Computed values

An Al atom (bonded to 3 C, and to F of the surface) of intact adsorbed AlMe3 on partially F-terminated AlN(0001) (three F to every four top Al atoms) (coverage 1.00 per nm²) was studied in r2SCAN ΔSCF on r2SCAN+rVV10 geometries (remark: its lab check passed, but had no case like this; the slab has an unscreened polarization field; a bond of the surface opens), where its Al 2p3/2 core-level shift from the substrate line (final-state part only) equals 0.56 eV.